crystal, symmetry, case, method, remark, result
α-quartz SiO2, P3221, "Nb on Si's site, in its lowest form at each charge", DFT-HSE06, the supercell may bias an open shell's anisotropy; not checked against measurements, "change in defect formation energy at -1.5% volumetric strain under hydrostatic deformation, charge state 0 53 meV; change in defect formation energy at +1.5% volumetric strain under hydrostatic deformation, charge state 0 -50 meV; formation energy at -2% (001) biaxial strain relative to the unstrained crystal, q = 0 78 meV; formation energy at +2% (001) biaxial strain relative to the unstrained crystal, q = 0 -61 meV; change in defect formation energy at -1% strain under uniaxial stress along [100] for charge state 0, most favorable orientation -7 meV; change in defect formation energy at +1% strain under uniaxial stress along [100] for charge state 0, most favorable orientation -30 meV"
glassy InGaZnO4, -, "In atom (with a share of the trapped electrons; neighbours O at 2.15, 2.17, 2.27 and 2.35 Å; nearest metal Zn at 2.69 Å; 3.96 Å from the defect) at interstitial H (charge -1; as a hydroxyl; nearest metals Ga at 2.3 Å, Ga at 2.4 Å, Ga at 2.7 Å, Zn at 2.7 Å and Zn at 2.7 Å)", LAK ΔSCF on r2SCAN geometries, "not checked against measurements; a learned potential made the glass; the structure isn't a minimum in HSE06; it may ionize in a larger cell; metals trap two of the electrons, and in HSE06 such forms are almost never as stable as charge +1; includes a lasting rearrangement of the glass; without the cell's charged background, about 0.2 eV higher per unit of positive charge", XPS chemical shift ΔEb of the In 3d level relative to its mean in the defect-free film -0.38 eV